## Sr₃V(BO₃)₃ [No. 148]
r²SCAN+U results
other spins edge below the valence band top: 1.56 eV
other spins edge above the conduction band bottom: 1.23 eV

## Bi(TeO₃)F [No. 29]
DFT-r2SCAN results
energy above hull: 0.0 meV/atom
cohesive energy: 3.84 eV/atom
density: 7.35 g/cm³
formation energy with spin-orbit coupling: -1.415 eV/atom